We ran G₀W₀@r2SCAN on VFeSbO$_6$ (P4$_2$nm) and found that its smallest same-spin direct gap from G0W0 on top of r²SCAN is 1.66 eV, its CBM spin splitting (G0W0, r²SCAN starting point) is 0.00 eV, its r2SCAN+G0W0 band gap is 1.66 eV and its quasiparticle spin splitting of the VB edge in r²SCAN-based G_0W_0 is 0.00 eV.
When α-copper(II) metavanadate is calculated with G₀W₀@r2SCAN, the smallest same-spin direct gap from G0W0 on top of r²SCAN is 2.43 eV, the CBM spin splitting (G0W0, r²SCAN starting point) is 0.00 eV, the r2SCAN+G0W0 band gap is 2.40 eV and the quasiparticle spin splitting of the VB edge in r²SCAN-based G_0W_0 is 0.00 eV.